{"compound": "Si at the Σ11 (332)[1-10] symmetric tilt grain boundary in bcc W", "system": "one solute atom per 0.94 nm²", "method": "DFT (PBEsol)", "remark": "the same calculation in r2SCAN missed its lab check", "segregation energy at the most stable site, relative to a substitutional site in bulk W (negative = favorable segregation) [eV]": -1.09}
{"compound": "zircon-type ZrSiO4", "system": "La–H defect pair (La_{Zr}–H_{i}), charge +2, spin 1, about C1 symmetry, nucleus: O with 1 Si at 1.64 Å and 2 Zr at 2.15 to 2.79 Å, with the most spin", "method": "r2SCAN on HSE06 geometries", "remark": "the defect's images may have set the spin's place", "CQ(¹⁷O) [MHz]": -8.90, "spin density integrated over the atom's Voronoi cell [electrons]": 0.526}
{"compound": "Ti", "space_group": "P63/mmc", "system": "Rh migration by the interstitial mechanism", "method": "optB86b-vdW on r2SCAN geometries", "remark": "not checked against measurements", "highest saddle-point energy along the Rh diffusion path relative to bulk Rh [eV]": 0.85}
{"compound": "ZrSSe(Se-Zr-S)/HfSe2 on sliding AbC AbC → AbC BcA, ZrSSe on top and its atoms listed from the bottom", "system": "stacking listed bottom to top, anions in uppercase, layers strained to a common in-plane lattice constant", "method": "rev-vdW-DF2", "remark": "not checked against measurements; sensitive to the choice of valence shells", "interlayer binding energy for AbC AbC stacking [meV/Å^2]": 20.38, "energy barrier for sliding out of AbC AbC stacking [meV per unit cell]": 37.09, "area-normalized sliding barrier from AbC AbC stacking [meV/Å^2]": 3.089, "sliding barrier out of AbC BcA stacking [meV per unit cell]": 2.75, "ideal interlayer shear strength for sliding from AbC AbC stacking [MPa]": 559}
{"compound": "adsorbate-free InP(110)", "system": "reaction NH3(g) → NH2* + H* (dissociative adsorption; NH2 goes to the In atom and H to the P atom) at two bonded surface atoms (bare In and bare P), 1.47 nm² supercell", "method": "HSE06-D3(BJ)//r2SCAN+rVV10", "remark": "its k-points omit Γ, so the gap may be too wide", "calculated initial band gap Eg of the thin slab with its surface states [eV]": 2.37, "vacuum-aligned highest occupied eigenvalue of the initial slab [eV]": -5.83, "energy of the slab's lowest unoccupied state relative to the vacuum level before reaction [eV]": -3.46, "calculated band gap Eg of the thin slab with its surface states in the product-adsorbed configuration [eV]": 2.17}
{"compound": "amorphous HfO2 bearing F, in a rearranged configuration", "system": "recoil ejection of HfF4 from the surface, HfF4 with its shared ligands kicked outward normal to the surface, its Hf bonded to 2 surface O atoms and its F atoms making 3 bonds to surface Hf, Hf 1.90 Å under the uppermost atom, 1.19 nm², 0 K", "method": "PBEsol on r2SCAN geometries", "remark": "not checked against measurements; a learned potential made the glass", "energy required to fully detach neutral HfF4 without re-optimisation of either fragment [eV]": 12.18}
{"compound": "amorphous In-Ga-Zn oxide (In:Ga:Zn = 3:2:1)", "system": "O atom (bonded to 2 In and 2 Ga; 2.43 Å from the defect) at an O vacancy holding two H (charge +2; as one H on metal and a hydroxyl; the missing O was bonded to 2 In and 2 Ga; nearest metals Ga at 1.7 Å, In at 2.3 Å, In at 2.4 Å, Ga at 2.6 Å and In at 3.5 Å)", "method": "DFT (r2SCAN)", "remark": "such values missed their lab check; a learned potential made the glass", "oxygen-17 quadrupolar coupling C_Q [MHz]": -2.12, "asymmetry parameter of the nuclear quadrupole interaction": 0.75}
{"compound": "MgO (magnesium oxide)", "space_group": "Fm-3m, no. 225", "system": "substitutional Pd on the Mg site (PdMg), charge -1, spin 1/2, about D4h symmetry, nucleus: Mg with 6 O at 2.09 to 2.13 Å, 2.95 Å from the atom with the most spin, mean of 4 alike", "method": "hybrid DFT (HSE06)", "²⁵Mg quadrupolar coupling constant CQ [MHz]": -1.58, "nuclear quadrupole coupling asymmetry η": 0.74, "spin density integrated over the atom's Voronoi cell [electrons]": -0.002}